Computed values

PBE run on MnNi₄In (space group No. 186) finished: cell volume per atom = 12.9 A^3/atom
PBEsol run on Al₂AsN (space group No. 8), +1% biaxial strain in the (010) plane finished: N(E) within ~0.2 eV of EF = 0.060 states/eV per atom, E_strain = 1.571 meV atom⁻¹, average in-plane normal stress (+ tensile, − compressive) = 1.530 GPa
TPSS run on LiMg₂Pt (space group No. 225), +2% biaxial strain in the (111) plane, other dimensions held finished: calculated band gap Eg = 0.00 eV
LDA run on AlB₂N₃ (space group No. 38) finished: calculated min. direct gap = 2.966 eV